Simulation summary

formula & system & functional & remark & ¹⁷O quadrupolar coupling constant C_Q [MHz] \\
\hline
amorphous-phase InGaZnO4 & O atom (bonded to 2 In and 2 Ga at 1.93 to 2.44 Å), no defects, quench #6 & r2SCAN with semicore states & such values missed their lab check; a learned potential made the glass & 3.67 \\